{"compound": "orthorhombic MgB7(010) covered by cubic Ge(100)", "method": "r2SCAN+rVV10 with HSE06 band edges", "valence band offset (film relative to the substrate) [eV]": 0.984, "conduction band offset (film relative to the substrate) [eV]": -0.498}
{"compound": "F-43m CdS(110) on F-43m InSb(110)", "method": "r2SCAN+rVV10 with HSE06 band edges", "valence band offset (film relative to the substrate) [eV]": -1.59, "conduction band offset (film relative to the substrate) [eV]": 0.304}